First-principles data

| crystal | symmetry | system | experimental value | theory | remark | result |
|---|---|---|---|---|---|---|
| Lu₃InAl₄O₁₂ | #146 | - | - | HSE06@PBE | - | calculated bandgap 5.0 eV |
| AuCuSn₈ | #21 | - | - | LDA | - | DOS within ~0.2 eV of E_F 0.449 states/eV per atom |
| MnBi(112̄0) slab | #194 | 6.2 Å thick film | - | PBEsol | doubtful: it includes the strain energy of another functional's geometry | γ_surf 1.1 J/m² |
| CsZnBr₃ | #194 | - | - | PET-OMat-S (machine-learned potential) | - | formation energy per atom -1.4 eV atom⁻¹ |
| Ru₅Rh₂(100) slab | #12 | 4.4 Å thick film | - | r2SCAN | - | γ_surf 2.8 J/m² |
| Al₂In₂AsSb₃ | #35 | - | - | PET-OMAD-S+D3(BJ) (machine-learned potential) | - | average volume per atom 29 Å³ per atom |
| Zn₆SSe₅ | #156 | neutral Zn self-interstitial, 48 atoms/cell | - | PBEsol | doubtful | net spin magnetic moment per cell 0.214 μ_B; largest local spin magnetic moment μ_spin 0.049 μ_B |
| Si₃N₄ | - | (0001) film, ca. 7 Å thick | - | HSE06@PBE | - | calculated bandgap 3.3 eV |
| ordered Al₀.₂₅In₀.₇₅N | #215 | - | - | LDA | doubtful: it includes the strain energy of another functional's geometry | alloy formation enthalpy from the F4̄3m parent compounds InN and AlN 31.77 meV atom⁻¹ |
| In₂Te₅ | #36 | sheet, 1L nanosheet | - | PBEsol+D3 | - | electron affinity χ 3.8 eV |
| hexagonal NbSi₂(0001) slab | - | 8.8 Å thick film | NbSi2 (P6222): work function = 4.19 eV (298 K) | PBEsol | - | work function 4.1 eV |
| NaTi2O3 | P-3m1 | F substituting for O (6-fold site), 16.7% F | - | optB88-vdW | - | DOS within ~0.4 eV of E_F 0.614 states/eV per atom |